Calculated properties

Crystal & Symmetry & Functional & Remark & Formation enthalpy [eV atom⁻¹] \\
\hline
MgZnGa$_4$O$_8$ & F-43m, #216 & PBEsol & - & -2.0 \\
BiTaC2 & P3m1 & SevenNet-0 (machine-learned potential) & doubtful: it includes the strain energy of another functional's geometry & 0.6 \\